Simulation summary

crystal; system; theory; remark; result
amorphous InGaZnO4 of low density (5.24 g/cm³); "O atom (neighbours Ga at 1.83 Å (which has 3 O), Ga at 1.86 Å (5 O), Zn at 1.99 Å (5 O); 2.77 Å from the defect) at an O vacancy with one H 2.5 Å away (charge 0; as H on metal; the missing O was bonded to 1 Ga and 2 Zn; the metals nearest to the vacant site are Ga at 1.7 Å, Zn at 1.8 Å, Zn at 2.2 Å, Ga at 3.5 Å and Zn at 3.6 Å)"; HSE06 on r2SCAN geometries; "a learned potential made the glass; this form is never the stable one in HSE06"; "s contribution to the local spin moment in the PAW sphere 0.005 electrons; p component of the local spin magnetization in the PAW sphere 0.057 electrons"
amorphous Ga-Zn oxide (Ga:Zn = 2:1); "O atom (neighbours Ga at 1.84 Å (which has 3 O), Zn at 1.88 Å (3 O), Zn at 1.97 Å (4 O); 2.92 Å from the defect) at an O vacancy holding one H (charge 0; as H on metal; the missing O was bonded to 3 Ga; nearest metals Ga at 2.2 Å, Ga at 2.3 Å, Ga at 2.4 Å, Ga at 2.7 Å and Zn at 3.0 Å)"; r²SCAN; "a learned potential made the glass; this form is never the stable one in HSE06"; "s contribution to the local spin moment in the PAW sphere 0.007 electrons; p component of the local spin magnetization in the PAW sphere 0.083 electrons"
amorphous In-Ga oxide (In:Ga = 1:2); "In atom (neighbours O at 2.06, 2.13, 2.17, 2.22 and 2.24 Å; H at 2.27 Å; nearest metal Ga at 3.18 Å; 2.27 Å from the defect) at an O vacancy holding one H (charge 0; as H on metal; the missing O was bonded to 3 Ga; nearest metals Ga at 1.6 Å, Ga at 1.9 Å, Ga at 2.3 Å, In at 3.3 Å and In at 3.7 Å)"; HSE06 on r2SCAN geometries; "a learned potential made the glass; it may ionize in a larger cell; this form is never the stable one in HSE06"; "s contribution to the local spin moment in the PAW sphere 0.007 electrons; p component of the local spin magnetization in the PAW sphere 0.008 electrons; on-site d spin population (PAW sphere) 0.004 electrons"
amorphous Ga-Zn-O with Ga:Zn = 1:1; "O atom (neighbours Ga at 1.84 Å (which has 3 O), Ga at 1.88 Å (4 O), Zn at 2.01 Å (3 O); 2.56 Å from the defect) at an O vacancy holding one H (charge 0; as H on metal; the missing O was bonded to 2 Ga and 2 Zn; nearest metals Zn at 1.8 Å, Ga at 2.1 Å, Zn at 2.6 Å, Ga at 2.8 Å and Zn at 3.1 Å)"; LAK on r2SCAN geometries; "a learned potential made the glass; it may ionize in a larger cell; this form is never the stable one in HSE06"; "s contribution to the local spin moment in the PAW sphere 0.008 electrons; p component of the local spin magnetization in the PAW sphere 0.047 electrons"
amorphous In-Ga oxide (In:Ga = 1:5); "Ga atom (neighbours O at 1.87, 1.87 and 1.89 Å; nearest metal In at 2.95 Å; 1.66 Å from the defect) with the most spin in its sphere at an O vacancy holding one H (charge 0; as H on metal; the missing O was bonded to 1 In and 2 Ga; nearest metals Ga at 1.7 Å, In at 1.9 Å, Ga at 2.3 Å, Ga at 3.3 Å and In at 3.4 Å)"; LAK on r2SCAN geometries; "a learned potential made the glass; this form is never the stable one in HSE06"; "s contribution to the local spin moment in the PAW sphere 0.157 electrons; p component of the local spin magnetization in the PAW sphere 0.114 electrons; on-site d spin population (PAW sphere) 0.006 electrons"
amorphous In2O3; "In atom (neighbours O at 2.11, 2.14, 2.14, 2.19 and 2.35 Å; nearest metal In at 3.09 Å; 2.5 Å from the defect) at an O vacancy holding one H (charge 0; as H on metal; the missing O was bonded to 4 In; nearest metals In at 2.4 Å, In at 2.5 Å, In at 2.5 Å, In at 2.5 Å and In at 2.6 Å)"; r²SCAN; "a learned potential made the glass; it may ionize in a larger cell; this form is never the stable one in HSE06"; "s contribution to the local spin moment in the PAW sphere 0.016 electrons; p component of the local spin magnetization in the PAW sphere 0.019 electrons; on-site d spin population (PAW sphere) 0.010 electrons"
amorphous In-Zn-O with In:Zn = 2:1; "O atom (neighbours Zn at 2.09 Å (which has 5 O), Zn at 2.14 Å (5 O), In at 2.22 Å (6 O), In at 2.25 Å (5 O); 2.76 Å from the defect) at an O vacancy with one H 3.6 Å away (charge 0; as H on metal; the missing O was bonded to 3 In; the metals nearest to the vacant site are In at 2.0 Å, In at 2.0 Å, In at 2.7 Å, In at 3.4 Å and In at 3.5 Å)"; LAK on r2SCAN geometries; "a learned potential made the glass; it may ionize in a larger cell; this form is never the stable one in HSE06"; "s contribution to the local spin moment in the PAW sphere 0.005 electrons; p component of the local spin magnetization in the PAW sphere 0.053 electrons"
amorphous indium gallium zinc oxide with an atomic ratio of In:Ga:Zn = 10:1:1; "In atom (neighbours O at 2.09, 2.09 and 2.18 Å; H at 2.00 Å; nearest metal In at 2.98 Å; 1.88 Å from the defect) with the most spin in its sphere at an O vacancy holding one H (charge 0; as H on metal; the missing O was bonded to 4 In; nearest metals In at 1.9 Å, In at 2.0 Å, In at 2.5 Å, In at 2.9 Å and In at 4.1 Å)"; HSE06 on r2SCAN geometries; "a learned potential made the glass; it may ionize in a larger cell; this form is never the stable one in HSE06"; "s contribution to the local spin moment in the PAW sphere 0.064 electrons; p component of the local spin magnetization in the PAW sphere 0.059 electrons; on-site d spin population (PAW sphere) 0.011 electrons"